Computed values

At the GGA-PBEsol level, Cd3SnS3Se (P4/mmm) (on the lattice of Cd3ZnS3Se) shows a spectral reflectance at 589 nm of 46.09 %, a RI at 589 nm of 3.393, an extinction coefficient κ (λ = 589 nm) of 2.424, a RI at 193 nm of 1.299 and an extinction coefficient κ (λ = 193 nm) of 2.033.

According to GGA-PBEsol, SnGe₅Se₅Te (P2/m, no. 10) (pressure: 1 GPa) has a spectral reflectance at 589 nm of 76.24 %, a RI at 589 nm of 3.635, an extinction coefficient κ (λ = 589 nm) of 6.303, a RI at 193 nm of 1.433 and an extinction coefficient κ (λ = 193 nm) of 1.728.

At the GGA-PBEsol level, MgHg₅SeTe₅ (P3m1, no. 156) shows a spectral reflectance at 589 nm of 37.71 %, a RI at 589 nm of 3.198, an extinction coefficient κ (λ = 589 nm) of 1.707, a RI at 193 nm of 1.313 and an extinction coefficient κ (λ = 193 nm) of 2.101.

According to GGA-PBEsol, CdZnPbO₄ (P2/m, no. 10) has a spectral reflectance at 589 nm of 20.91 %, a RI at 589 nm of 2.566, an extinction coefficient κ (λ = 589 nm) of 0.512, a RI at 193 nm of 2.137 and an extinction coefficient κ (λ = 193 nm) of 1.066.

According to r²SCAN, Cu₅AgP (P4/mmm, no. 123) has a spectral reflectance at 589 nm of 57.77 %, a RI at 589 nm of 2.249, an extinction coefficient κ (λ = 589 nm) of 3.278, a RI at 193 nm of 1.282 and an extinction coefficient κ (λ = 193 nm) of 1.639.

At the TPSS level, NbO₂ (Pbca, no. 61) shows a spectral reflectance at 589 nm of 36.84 %, a RI at 589 nm of 2.360, an extinction coefficient κ (λ = 589 nm) of 1.912, a RI at 193 nm of 1.669 and an extinction coefficient κ (λ = 193 nm) of 1.228.

At the BEEF-vdW level, MoRh4Cu (I422) shows a spectral reflectance at 589 nm of 63.17 %, a RI at 589 nm of 3.884, an extinction coefficient κ (λ = 589 nm) of 4.281, a RI at 193 nm of 0.826 and an extinction coefficient κ (λ = 193 nm) of 2.099.

At the LAK level, Ag₂O (Pnma, no. 62) shows a spectral reflectance at 589 nm of 29.68 %, a RI at 589 nm of 2.777, an extinction coefficient κ (λ = 589 nm) of 1.237, a RI at 193 nm of 1.476 and an extinction coefficient κ (λ = 193 nm) of 1.199. As measured, Ag2O (Pn-3m) has a refractive index of 2.7.

According to r²SCAN, Y₃PdLi₂ (P4/mmm, no. 123) has a spectral reflectance at 589 nm of 50.84 %, a RI at 589 nm of 1.792, an extinction coefficient κ (λ = 589 nm) of 2.605, a RI at 193 nm of 1.233 and an extinction coefficient κ (λ = 193 nm) of 1.581.

According to r²SCAN, NiSi₂P₃ (Cm, no. 8) has a spectral reflectance at 589 nm of 35.51 %, a RI at 589 nm of 3.319, an extinction coefficient κ (λ = 589 nm) of 1.390, a RI at 193 nm of 1.774 and an extinction coefficient κ (λ = 193 nm) of 2.605.

According to r²SCAN, Ba₂CuO₃ (Immm, no. 71) has a spectral reflectance at 589 nm of 12.99 %, a RI at 589 nm of 2.111, an extinction coefficient κ (λ = 589 nm) of 0.162, a RI at 193 nm of 2.095 and an extinction coefficient κ (λ = 193 nm) of 0.587.

At the GGA-PBEsol level, rock salt ZnS (Fm-3m, no. 225) (biaxially strained by -1.6% in the (001) plane) shows a spectral reflectance at 589 nm of 30.27 %, a RI at 589 nm of 3.446, an extinction coefficient κ (λ = 589 nm) of 0.008, a RI at 193 nm of 1.470 and an extinction coefficient κ (λ = 193 nm) of 2.448. In the lab, unstrained ZnS (cubic, F-43m) shows a refractive index of 2.35 (at 633 nm, bulk, mean index).

According to GGA-PBEsol, WCu₃ (I4/mmm, no. 139) has a spectral reflectance at 589 nm of 51.47 %, a RI at 589 nm of 3.205, an extinction coefficient κ (λ = 589 nm) of 2.956, a RI at 193 nm of 1.971 and an extinction coefficient κ (λ = 193 nm) of 1.783.

According to v2-sregTM, VNbGe₂ (P-6m2, no. 187) (pressure: 5 GPa) has a spectral reflectance at 589 nm of 46.05 %, a RI at 589 nm of 3.274, an extinction coefficient κ (λ = 589 nm) of 2.450, a RI at 193 nm of 2.392 and an extinction coefficient κ (λ = 193 nm) of 2.621.

According to OFR2, MgVO3 (Cmcm) (-2% biaxial strain in the (010) plane) has a spectral reflectance at 589 nm of 15.04 %, a RI at 589 nm of 2.103, an extinction coefficient κ (λ = 589 nm) of 0.522, a RI at 193 nm of 2.131 and an extinction coefficient κ (λ = 193 nm) of 1.000.

According to OFR2, Sc₂FeIn (P4/mmm, no. 123) has a spectral reflectance at 589 nm of 49.42 %, a RI at 589 nm of 3.632, an extinction coefficient κ (λ = 589 nm) of 2.696, a RI at 193 nm of 0.945 and an extinction coefficient κ (λ = 193 nm) of 2.038.

At the rev-vdW-DF2 level, GaAlNBi (Pmn2₁, no. 31) shows a spectral reflectance at 589 nm of 49.45 %, a RI at 589 nm of 2.058, an extinction coefficient κ (λ = 589 nm) of 2.633, a RI at 193 nm of 1.218 and an extinction coefficient κ (λ = 193 nm) of 1.813.

According to r²SCAN+D4, SbTeSe₃ (P2₁/m, no. 11) (pressure: 6 GPa) has a spectral reflectance at 589 nm of 53.99 %, a RI at 589 nm of 4.649, an extinction coefficient κ (λ = 589 nm) of 2.917, a RI at 193 nm of 0.980 and an extinction coefficient κ (λ = 193 nm) of 1.855.

At the MS-B86bl level, Al₅NAs₂Sb₂ (Cm, no. 8) shows a spectral reflectance at 589 nm of 29.92 %, a RI at 589 nm of 3.383, an extinction coefficient κ (λ = 589 nm) of 0.311, a RI at 193 nm of 1.221 and an extinction coefficient κ (λ = 193 nm) of 2.446.

At the GGA-PBEsol level, AgHg₂InS₄ (Cm, no. 8) shows a spectral reflectance at 589 nm of 27.15 %, a RI at 589 nm of 3.046, an extinction coefficient κ (λ = 589 nm) of 0.596, a RI at 193 nm of 2.138 and an extinction coefficient κ (λ = 193 nm) of 1.678.

At the GGA-PBEsol level, rhombohedral perovskite LaCuO₃ (-1% strain applied along the [0001] axis) shows a spectral reflectance at 589 nm of 42.50 %, a RI at 589 nm of 1.428, an extinction coefficient κ (λ = 589 nm) of 2.010, a RI at 193 nm of 2.009 and an extinction coefficient κ (λ = 193 nm) of 0.750.

At the LDA level, Hf₆CrSn₂ (P-62m, no. 189) shows a spectral reflectance at 589 nm of 49.58 %, a RI at 589 nm of 3.223, an extinction coefficient κ (λ = 589 nm) of 2.781, a RI at 193 nm of 1.729 and an extinction coefficient κ (λ = 193 nm) of 2.040.

According to r²SCAN, PbSnSTe (I-4m2, no. 119) has a spectral reflectance at 589 nm of 59.22 %, a RI at 589 nm of 5.031, an extinction coefficient κ (λ = 589 nm) of 3.601, a RI at 193 nm of 1.093 and an extinction coefficient κ (λ = 193 nm) of 1.433.

At the HSE06+BSE level, NiAs-type BaO shows a spectral reflectance at 589 nm of 14.01 % and a RI at 589 nm of 2.197. When BaO (Fm-3m) is measured, the refractive index is 1.98 (at 589.3 nm, 293 K).

According to r²SCAN, Pt₂Si₃ (P6₃/mmc, no. 194) (+0.5% strain applied along the [11-20] axis) has a spectral reflectance at 589 nm of 44.06 %, a RI at 589 nm of 2.697, an extinction coefficient κ (λ = 589 nm) of 2.370, a RI at 193 nm of 1.998 and an extinction coefficient κ (λ = 193 nm) of 1.879.

According to LAK, Mo5V3 (Cmmm) has a spectral reflectance at 589 nm of 59.21 %, a RI at 589 nm of 3.611, an extinction coefficient κ (λ = 589 nm) of 3.762, a RI at 193 nm of 0.816 and an extinction coefficient κ (λ = 193 nm) of 3.114.

At the GGA-PBEsol level, alpha-Ta2C (P-3m1) (+2.25% shear strain between [1-100] and [0001]) shows a spectral reflectance at 589 nm of 47.34 %, a RI at 589 nm of 3.408, an extinction coefficient κ (λ = 589 nm) of 2.541, a RI at 193 nm of 2.151 and an extinction coefficient κ (λ = 193 nm) of 2.067.

At the GGA-PBEsol level, Au₂GeS₃ (Imm2, no. 44) shows a spectral reflectance at 589 nm of 32.32 %, a RI at 589 nm of 2.877, an extinction coefficient κ (λ = 589 nm) of 1.405 and an extinction coefficient κ (λ = 193 nm) of 1.833.

At the GGA-PBEsol level, Mg4ZnTe5 (R-3m) shows a spectral reflectance at 589 nm of 36.95 %, a RI at 589 nm of 4.033, an extinction coefficient κ (λ = 589 nm) of 0.505, a RI at 193 nm of 1.186 and an extinction coefficient κ (λ = 193 nm) of 2.646.

According to r²SCAN, Nb₂Co₃Zn₂ (R-3m, no. 166) (FM ordering) has a spectral reflectance at 589 nm of 49.32 %, a RI at 589 nm of 3.873, an extinction coefficient κ (λ = 589 nm) of 2.612, a RI at 193 nm of 1.158 and an extinction coefficient κ (λ = 193 nm) of 2.472.

At the r²SCAN level, MnNi₂Al₃ (P4/mmm, no. 123) shows a spectral reflectance at 589 nm of 48.38 %, a RI at 589 nm of 2.207, an extinction coefficient κ (λ = 589 nm) of 2.611, a RI at 193 nm of 1.833 and an extinction coefficient κ (λ = 193 nm) of 2.317.

According to HSE, Na₂RbAsF₆ (Fm-3m, no. 225) has a spectral reflectance at 589 nm of 3.307 %, a RI at 589 nm of 1.445, an extinction coefficient κ (λ = 589 nm) of 0.000, a RI at 193 nm of 2.001 and an extinction coefficient κ (λ = 193 nm) of 0.351.